Simulation summary

r2SCAN meta-GGA gives Zn$_{11}$Y$_{3}$ (Immm, orthorhombic) (remark: without LO-TO splitting) a maximum zone-center phonon frequency (no LO-TO splitting) of 224 cm-1.
r2SCAN meta-GGA gives Nb$_{3}$Sb$_{2}$Te$_{5}$ (I$\bar{4}$3m, cubic) a dimensionless Fröhlich coupling strength for electrons of 0.072, a polaron binding energy E$_{pol}$ (electron) of 1.6 meV, a polaron-renormalized electron effective mass of 0.35 m_0, a Fröhlich α (holes) of 0.190, a stabilisation energy of the hole polaron of 4.2 meV and a hole-polaron mass m$_{pol}$ of 2.0 m_0.